First-principles data

PBEsol on HSE06 geometries run on wurtzite gallium(III) nitride, Mn dopant on a Ga site adjacent to a S dopant on a N site, charge +1, spin 2, about Cs symmetry, nucleus: Ga with 4 N at 1.94 to 1.98 Å, 3.13 Å from the atom with the most spin, mean of 2 alike (remark: the isotropic part lacks core polarization) finished: isotropic ⁶⁹Ga hyperfine coupling a = 14.0 MHz, axial ⁶⁹Ga hyperfine coupling b (A∥ = a + 2b) = 0.70 MHz
PBEsol on HSE06 geometries run on β-gallia, Li dopant on a Ga site adjacent to a Li dopant on a Ga site, charge -1, spin 1/2, on the Ga site with 4 O at a mean 1.84 Å and the Ga site with 4 O at a mean 1.84 Å, about C2 symmetry, nucleus: Ga with 6 O at 1.94 to 2.10 Å, 1.94 Å from the atom with the most spin, mean of 2 alike (remark: the isotropic part lacks core polarization) finished: isotropic ⁶⁹Ga hyperfine coupling a = -44.4 MHz, axial ⁶⁹Ga hyperfine coupling b (A∥ = a + 2b) = 0.64 MHz